Relaxed structures from a DFT study of Cd on Al's site at the Al core of the 30° Shockley partial in AlSb (F-43m)

They can include metastable forms and reference structures, such as a clean host or a free molecule. Learned potentials proposed many of the starting structures, and made any amorphous part.

The defect in the dipole's cell (Al287CdSb288, charge +1), relaxed in r2SCAN:
576
Lattice="23.3494 -21.4254 1.0394 22.1577 21.4254 -0.9375 0 0 17.4789" pbc="T T T"
Sb 13.611 10.249 -0.401
Al 16.153 11.136 -0.265
Al 31.292 11.138 -0.323
Sb 18.73 6.681 -0.21
Sb 26.309 6.67 -0.169
Al 21.256 7.566 -0.172
Al 28.818 7.564 -0.231
Sb 21.226 10.239 -0.192
Sb 28.788 10.232 -0.238
Al 23.749 11.125 -0.185
Sb 16.174 13.816 -0.244
Sb 23.752 13.8 -0.151
Al 18.711 14.701 -0.162
Al 26.269 14.69 -0.182
Sb 23.871 3.105 -0.081
Al 18.8 4.011 -0.135
Al 26.38 3.999 -0.107
Sb 18.775 17.381 -0.073
Sb 26.299 17.364 -0.102
Al 21.316 18.277 -0.045
Sb 14.118 -0.488 0.137
Sb 21.5 -0.452 0.07
Al 24.013 0.435 0.059
Al 16.573 0.457 0.051
Al 14.142 -3.168 0.298
Al 29.272 -3.132 0.261
Sb 34.336 -3.966 0.365
Al 11.683 -6.864 0.498
Al 34.405 -6.639 0.509
Sb 11.712 -4.235 0.506
Sb 9.136 -7.633 0.644
Al 6.642 -3.15 0.769
Cd 36.987 -3.205 0.856
Sb 6.694 -0.458 0.927
Al 4.244 0.484 1.038
Sb 44.882 -0.465 1.165
Sb 37.371 -0.419 1.248
Al 42.38 0.444 1.226
Sb 4.608 3.139 1.314
Al 7.177 4.008 1.391
Sb 7.238 6.687 1.493
Al 37.645 4.127 1.567
Sb 37.633 6.778 1.636
Al 35.131 0.763 1.718
Al 9.79 7.543 1.702
Sb 12.44 3.072 1.824
Sb 35.104 3.361 1.803
Al 32.587 7.617 1.818
Sb 32.571 10.277 1.84
Al 12.344 11.176 1.758
Sb 14.911 6.681 1.868
Sb 30.092 6.692 1.95
Sb 17.429 10.242 1.931
Sb 10.434 -0.668 1.994
Al 14.968 4.005 1.954
Al 30.138 4.023 1.999
Sb 22.524 6.672 2.021
Al 17.447 7.567 1.96
Al 25.042 7.56 2.012
Sb 25.01 10.231 1.996
Al 19.959 11.13 1.991
Al 27.525 11.118 1.954
Sb 19.975 13.807 2.022
Sb 27.519 13.787 1.985
Al 22.502 14.697 2.044
Sb 20.077 3.112 2.072
Sb 27.649 3.105 2.083
Al 22.596 4 2.089
Sb 22.56 17.374 2.13
Al 25.082 18.28 2.109
Sb 25.324 -0.459 2.241
Sb 32.863 -0.45 2.237
Al 20.241 0.446 2.25
Al 27.837 0.435 2.212
Al 22.925 -17.389 2.35
Sb 17.734 -0.449 2.295
Al 12.82 0.448 2.253
Sb 20.402 -18.297 2.381
Sb 22.994 -14.713 2.435
Al 25.523 -13.824 2.448
Al 22.995 -6.685 2.45
Sb 22.931 -4.012 2.38
Al 17.878 -3.121 2.405
Al 25.452 -3.13 2.389
Al 17.994 -13.782 2.493
Sb 17.983 -11.118 2.527
Sb 25.547 -11.145 2.481
Al 28.08 -10.263 2.53
Al 20.502 -10.238 2.48
Sb 20.474 -7.567 2.465
Sb 28.074 -7.581 2.504
Al 15.421 -6.702 2.547
Sb 15.377 -4.029 2.498
Sb 30.554 -4.007 2.499
Al 33.102 -3.142 2.528
Al 30.61 -6.695 2.58
Al 10.398 -3.281 2.616
Sb 33.166 -11.186 2.689
Al 12.935 -10.279 2.671
Sb 12.921 -7.62 2.708
Sb 35.715 -7.55 2.728
Al 7.871 -6.754 2.839
Sb 7.886 -4.092 2.901
Al 38.276 -6.706 2.993
Al 8.158 0.457 2.997
Sb 38.37 -4.052 3.127
Al 40.883 -3.163 3.186
Sb 3.076 -0.463 3.232
Al 0.584 0.456 3.29
Sb 41.076 -0.466 3.386
Al 38.613 0.546 3.426
Sb 8.501 3.081 3.56
Sb 38.816 3.196 3.747
Al 11.079 3.908 3.942
Sb 11.075 6.611 3.917
Al 36.379 7.62 3.852
Al 33.813 4.148 4.017
Sb 33.848 6.791 4.007
Al 13.609 7.55 4.029
Sb 13.611 10.244 3.968
Al 31.304 11.145 4.037
Al 28.823 7.575 4.138
Sb 28.795 10.244 4.129
Al 16.157 11.117 4.114
Sb 16.181 13.793 4.14
Sb 16.257 3.112 4.179
Sb 31.377 3.142 4.205
Al 18.792 3.999 4.237
Sb 18.724 6.672 4.16
Sb 26.315 6.674 4.195
Al 21.252 7.561 4.198
Sb 21.229 10.235 4.176
Al 23.753 11.126 4.184
Sb 23.766 13.803 4.216
Al 18.714 14.695 4.212
Al 26.286 14.697 4.186
Sb 23.874 3.107 4.282
Al 26.379 4.003 4.259
Sb 18.799 17.375 4.317
Sb 26.342 17.376 4.263
Al 21.326 18.277 4.337
Sb 21.541 -0.456 4.422
Sb 29.079 -0.466 4.439
Al 16.409 0.45 4.447
Al 24.043 0.438 4.407
Al 31.563 0.485 4.391
Sb 24.166 -18.291 4.529
Al 26.703 -17.387 4.546
Al 19.184 -17.366 4.586
Sb 26.78 -14.712 4.637
Al 21.745 -13.808 4.628
Sb 24.261 -7.576 4.644
Sb 19.15 -4.018 4.586
Sb 26.725 -4.021 4.601
Al 21.66 -3.126 4.555
Al 29.252 -3.14 4.649
Sb 13.88 -0.469 4.562
Sb 19.223 -14.694 4.667
Al 29.32 -13.83 4.707
Sb 21.755 -11.134 4.663
Sb 29.357 -11.147 4.728
Al 24.28 -10.251 4.662
Al 16.722 -10.249 4.725
Sb 16.697 -7.582 4.717
Al 19.21 -6.688 4.652
Al 26.791 -6.698 4.674
Al 14.099 -3.138 4.671
Sb 14.212 -11.153 4.823
Al 31.899 -10.265 4.848
Sb 31.911 -7.569 4.792
Sb 34.475 -3.938 4.789
Al 11.624 -6.69 4.874
Al 34.451 -6.648 4.89
Sb 11.591 -3.995 4.888
Sb 9.13 -7.615 5.009
Al 6.709 -3.157 5.132
Al 37.062 -3.167 5.247
Sb 6.973 -0.474 5.238
Al 4.443 0.453 5.369
Sb 44.8 -0.462 5.543
Sb 37.34 -0.467 5.589
Al 42.301 0.457 5.604
Sb 4.639 3.125 5.673
Al 7.196 4.001 5.74
Sb 7.249 6.682 5.85
Al 37.636 4.128 5.972
Sb 37.626 6.778 6.031
Al 9.796 7.543 6.064
Al 12.347 11.162 6.13
Al 35.092 0.719 6.154
Sb 12.401 3.045 6.217
Sb 35.106 3.324 6.193
Sb 14.9 6.66 6.242
Al 32.575 7.631 6.21
Sb 32.566 10.287 6.21
Al 14.947 3.978 6.332
Sb 30.081 6.699 6.322
Al 17.442 7.546 6.333
Sb 17.433 10.222 6.304
Al 27.526 11.113 6.325
Sb 20.084 3.11 6.437
Al 30.115 4.033 6.391
Sb 22.528 6.67 6.387
Al 25.045 7.556 6.38
Sb 25.011 10.227 6.364
Al 19.963 11.12 6.359
Sb 19.984 13.797 6.388
Sb 27.516 13.781 6.359
Al 22.511 14.694 6.409
Sb 27.629 3.107 6.456
Al 22.601 3.999 6.457
Sb 22.582 17.371 6.495
Al 25.1 18.285 6.466
Sb 17.762 -0.456 6.596
Sb 25.281 -0.464 6.617
Sb 32.817 -0.467 6.626
Al 20.263 0.443 6.581
Al 27.78 0.438 6.596
Al 22.916 -17.387 6.723
Sb 20.388 -18.293 6.76
Sb 22.987 -14.711 6.807
Al 25.516 -13.817 6.82
Sb 20.468 -7.571 6.841
Al 22.989 -6.69 6.824
Sb 15.378 -4.036 6.838
Sb 22.921 -4.017 6.757
Al 17.878 -3.126 6.758
Al 25.439 -3.134 6.766
Al 12.668 0.429 6.806
Al 17.989 -13.788 6.871
Sb 17.978 -11.122 6.905
Sb 25.546 -11.141 6.851
Al 28.081 -10.261 6.903
Al 20.498 -10.242 6.854
Sb 28.075 -7.581 6.874
Al 15.425 -6.707 6.902
Sb 30.572 -4.013 6.864
Al 33.123 -3.145 6.929
Al 12.933 -10.284 7.007
Sb 12.923 -7.626 7.001
Al 30.612 -6.7 6.956
Sb 33.168 -11.186 7.058
Sb 35.714 -7.565 7.116
Al 7.867 -6.766 7.218
Al 10.375 -3.277 7.191
Al 38.262 -6.703 7.346
Sb 7.867 -4.106 7.306
Sb 38.304 -4.011 7.467
Al 40.869 -3.143 7.534
Sb 3.114 -0.454 7.52
Al 0.613 0.459 7.598
Al 8.004 0.485 7.551
Sb 10.372 -0.662 7.808
Sb 41.018 -0.456 7.777
Al 38.514 0.488 7.905
Sb 8.465 3.112 7.949
Sb 38.788 3.154 8.135
Al 36.359 7.642 8.238
Al 11.057 3.924 8.324
Sb 11.067 6.622 8.289
Sb 13.614 10.243 8.34
Al 33.821 4.118 8.426
Sb 33.841 6.772 8.375
Al 13.607 7.549 8.4
Al 31.291 11.14 8.409
Sb 16.279 3.11 8.546
Sb 18.736 6.67 8.528
Al 28.815 7.566 8.519
Sb 21.233 10.232 8.546
Sb 28.786 10.233 8.502
Al 16.157 11.123 8.47
Sb 16.184 13.807 8.489
Sb 31.368 3.141 8.57
Al 18.804 4.002 8.604
Al 26.373 4 8.641
Sb 26.306 6.67 8.569
Al 21.261 7.559 8.567
Al 23.755 11.12 8.554
Sb 23.759 13.795 8.586
Al 18.724 14.694 8.571
Al 26.275 14.688 8.556
Sb 26.31 17.362 8.635
Sb 23.866 3.104 8.658
Sb 18.794 17.374 8.659
Al 21.333 18.28 8.688
Sb 21.495 -0.453 8.803
Sb 29.037 -0.469 8.792
Al 24.006 0.435 8.789
Al 16.576 0.455 8.79
Al 31.508 0.481 8.764
Sb 24.175 -18.292 8.888
Al 26.714 -17.39 8.901
Al 21.64 -3.124 8.925
Sb 14.12 -0.489 8.876
Al 19.155 -17.385 8.964
Sb 19.213 -14.71 9.042
Sb 26.784 -14.715 8.997
Al 21.735 -13.818 9.001
Sb 21.752 -11.143 9.033
Al 24.278 -10.257 9.034
Sb 24.26 -7.582 9.014
Al 19.195 -6.684 9.023
Al 26.788 -6.701 9.044
Sb 19.128 -4.012 8.957
Sb 26.729 -4.025 8.965
Al 14.142 -3.169 9.037
Al 29.257 -3.138 9.015
Al 29.327 -13.841 9.07
Sb 29.359 -11.156 9.097
Al 16.709 -10.244 9.099
Sb 16.679 -7.574 9.09
Sb 14.188 -11.119 9.198
Al 31.899 -10.27 9.22
Sb 31.909 -7.574 9.168
Al 11.683 -6.864 9.236
Sb 11.712 -4.236 9.244
Sb 34.465 -3.937 9.187
Al 34.446 -6.645 9.272
Sb 9.135 -7.632 9.378
Al 6.651 -3.15 9.506
Al 37.029 -3.076 9.635
Sb 6.697 -0.458 9.662
Al 4.248 0.485 9.771
Sb 44.875 -0.46 9.882
Al 42.371 0.449 9.942
Sb 37.168 -0.402 10.059
Sb 4.611 3.14 10.051
Al 7.179 4.008 10.13
Sb 7.239 6.687 10.232
Al 37.576 4.095 10.354
Sb 37.62 6.753 10.393
Al 9.791 7.541 10.441
Al 12.346 11.159 10.503
Sb 12.441 3.071 10.564
Sb 35.071 3.265 10.572
Sb 14.913 6.676 10.608
Al 32.57 7.642 10.57
Sb 32.563 10.296 10.578
Sb 10.435 -0.669 10.733
Al 14.969 4.001 10.693
Sb 30.085 6.689 10.695
Al 17.452 7.554 10.694
Sb 17.438 10.227 10.659
Sb 25.012 10.23 10.738
Al 19.966 11.124 10.726
Al 27.526 11.118 10.697
Sb 27.52 13.788 10.726
Sb 20.078 3.111 10.815
Sb 27.642 3.108 10.83
Al 22.598 3.998 10.833
Al 30.138 4.017 10.781
Sb 22.526 6.67 10.763
Al 25.044 7.558 10.756
Sb 19.984 13.8 10.756
Al 22.51 14.694 10.778
Al 25.093 18.28 10.843
Sb 32.732 -0.466 10.929
Sb 22.575 17.371 10.859
Sb 25.283 -0.464 10.982
Sb 17.738 -0.449 11.035
Al 12.821 0.446 10.992
Al 20.247 0.445 10.992
Al 27.782 0.437 10.97
Sb 20.399 -18.298 11.121
Al 22.922 -17.391 11.086
Sb 22.917 -4.019 11.116
Al 17.878 -3.12 11.145
Al 25.434 -3.135 11.125
Sb 22.991 -14.716 11.174
Al 17.976 -13.796 11.241
Al 25.521 -13.827 11.187
Sb 25.544 -11.15 11.22
Al 20.494 -10.246 11.22
Sb 20.466 -7.575 11.204
Sb 28.067 -7.59 11.243
Al 22.986 -6.691 11.189
Sb 15.377 -4.027 11.238
Sb 30.554 -4.024 11.233
Sb 17.976 -11.129 11.269
Al 28.078 -10.269 11.27
Al 15.421 -6.7 11.288
Al 30.601 -6.704 11.328
Al 33.083 -3.103 11.299
Sb 33.167 -11.188 11.432
Al 12.931 -10.273 11.415
Sb 12.919 -7.614 11.448
Al 10.4 -3.282 11.356
Al 35.049 0.72 11.366
Sb 35.719 -7.568 11.487
Al 7.872 -6.754 11.577
Sb 7.887 -4.091 11.642
Al 38.271 -6.714 11.704
Al 8.157 0.455 11.736
Sb 38.33 -4.03 11.771
Al 40.892 -3.152 11.892
Sb 3.079 -0.463 11.96
Al 0.587 0.458 12.013
Sb 41.14 -0.476 12.112
Al 38.646 0.406 12.202
Sb 8.5 3.079 12.299
Sb 38.806 3.106 12.474
Al 36.364 7.63 12.594
Al 11.078 3.906 12.681
Sb 11.074 6.608 12.656
Sb 33.829 6.825 12.744
Sb 13.613 10.237 12.711
Al 33.862 4.187 12.767
Al 13.609 7.545 12.769
Al 16.16 11.106 12.83
Al 31.3 11.154 12.781
Sb 16.19 13.778 12.843
Sb 16.257 3.112 12.92
Sb 31.424 3.11 12.939
Sb 18.725 6.673 12.902
Sb 26.315 6.673 12.94
Al 21.253 7.561 12.939
Al 28.823 7.575 12.884
Sb 21.229 10.237 12.918
Sb 28.793 10.245 12.872
Al 23.753 11.127 12.925
Al 18.718 14.689 12.941
Al 26.284 14.699 12.927
Sb 23.875 3.107 13.029
Al 18.792 4 12.98
Al 26.382 4.001 13.009
Sb 23.764 13.804 12.957
Sb 18.804 17.367 13.025
Sb 26.34 17.378 13.005
Al 31.517 0.417 13.134
Al 21.329 18.273 13.054
Sb 21.54 -0.455 13.171
Sb 29.021 -0.467 13.181
Al 24.041 0.438 13.164
Al 16.412 0.45 13.187
Sb 24.168 -18.291 13.262
Al 19.151 -17.393 13.323
Al 26.704 -17.388 13.283
Sb 19.149 -4.016 13.326
Sb 26.706 -4.031 13.328
Al 21.66 -3.125 13.297
Sb 13.882 -0.467 13.302
Sb 19.215 -14.715 13.405
Sb 26.781 -14.712 13.375
Al 21.735 -13.82 13.367
Al 29.321 -13.829 13.446
Sb 21.748 -11.144 13.401
Al 24.273 -10.259 13.401
Sb 24.252 -7.584 13.382
Al 19.21 -6.687 13.392
Al 26.78 -6.706 13.412
Al 14.1 -3.136 13.412
Al 29.223 -3.136 13.37
Sb 29.358 -11.147 13.468
Al 16.721 -10.245 13.465
Sb 16.698 -7.579 13.456
Sb 31.916 -7.566 13.533
Sb 34.483 -3.914 13.53
Sb 14.213 -11.145 13.562
Al 31.9 -10.262 13.591
Al 11.623 -6.686 13.615
Al 34.452 -6.624 13.636
Sb 11.591 -3.991 13.63
Sb 9.127 -7.607 13.751
Al 6.707 -3.158 13.874
Al 37.092 -3.134 13.965
Sb 6.967 -0.475 13.977
Al 35.125 0.706 13.994
Al 4.435 0.452 14.108
Sb 44.836 -0.468 14.275
Al 42.347 0.449 14.34
Sb 37.444 -0.49 14.413
Sb 4.636 3.123 14.412
Al 7.194 3.998 14.48
Sb 7.247 6.679 14.59
Al 37.613 4.11 14.669
Sb 37.632 6.765 14.751
Al 9.795 7.541 14.802
Sb 35.131 3.234 14.881
Al 32.57 7.65 14.943
Al 12.343 11.171 14.867
Sb 12.4 3.046 14.957
Sb 14.899 6.661 14.984
Sb 17.425 10.234 15.04
Sb 32.563 10.302 14.954
Al 14.946 3.979 15.073
Al 30.146 4.015 15.1
Sb 22.527 6.672 15.131
Sb 30.087 6.689 15.061
Al 17.438 7.557 15.071
Al 25.044 7.559 15.122
Sb 25.009 10.23 15.107
Al 19.957 11.126 15.098
Al 27.524 11.115 15.066
Sb 19.976 13.803 15.13
Sb 27.513 13.783 15.101
Al 22.503 14.697 15.148
Sb 20.083 3.113 15.181
Sb 27.649 3.106 15.199
Al 22.601 4.001 15.2
Sb 22.566 17.374 15.232
Al 25.088 18.285 15.206
Sb 17.763 -0.454 15.339
Sb 32.975 -0.406 15.263
Al 20.263 0.446 15.328
Sb 25.292 -0.462 15.376
Al 27.796 0.436 15.359
Sb 20.396 -18.296 15.487
Al 22.917 -17.388 15.457
Sb 22.989 -14.712 15.543
Sb 22.924 -4.016 15.497
Al 17.881 -3.124 15.499
Al 25.444 -3.133 15.503
Al 12.666 0.429 15.545
Al 17.986 -13.789 15.603
Al 25.516 -13.818 15.558
Sb 17.981 -11.122 15.641
Sb 25.544 -11.142 15.589
Al 28.078 -10.262 15.64
Al 20.499 -10.241 15.592
Sb 20.47 -7.57 15.58
Sb 28.072 -7.582 15.609
Al 15.427 -6.704 15.641
Al 22.99 -6.689 15.564
Sb 15.38 -4.033 15.578
Sb 30.544 -4.007 15.568
Al 33.066 -3.081 15.621
Al 12.933 -10.277 15.744
Sb 12.924 -7.62 15.741
Al 30.605 -6.691 15.687
Sb 33.167 -11.189 15.797
Sb 35.718 -7.561 15.852
Al 10.373 -3.277 15.932
Al 7.865 -6.765 15.962
Al 38.285 -6.726 16.05
Sb 7.864 -4.106 16.05
Sb 38.366 -4.084 16.086
Al 40.874 -3.166 16.245
Sb 3.114 -0.455 16.265
Al 0.612 0.455 16.348
Al 7.999 0.484 16.292
Sb 10.369 -0.661 16.547
Sb 41.112 -0.48 16.517
Al 38.652 0.511 16.588
Sb 8.462 3.111 16.69
Sb 38.824 3.178 16.826
Al 36.371 7.646 16.95
Sb 11.066 6.623 17.029
Al 11.055 3.925 17.063
Al 33.855 4.114 17.054
Sb 33.856 6.77 17.091
Al 13.604 7.555 17.139
Sb 16.277 3.112 17.287
Sb 31.405 3.14 17.297
Al 31.65 0.48 17.421
Sb 29.141 -0.456 17.53
Sb 24.171 -18.294 17.627
Al 26.709 -17.395 17.641
Al 19.18 -17.368 17.693
Sb 26.779 -14.72 17.736
Al 21.747 -13.808 17.738
Sb 19.134 -4.009 17.698
Sb 26.741 -4.015 17.703
Al 21.648 -3.122 17.667
Sb 19.228 -14.695 17.774
Al 29.321 -13.849 17.809
Sb 29.348 -11.167 17.834
Sb 21.76 -11.134 17.772
Al 16.713 -10.24 17.833
Al 24.284 -10.249 17.773
Sb 16.683 -7.571 17.829
Sb 24.268 -7.574 17.753
Al 19.199 -6.682 17.763
Al 26.797 -6.692 17.781
Sb 14.193 -11.116 17.93
Sb 31.887 -7.598 17.897
Al 31.884 -10.284 17.957
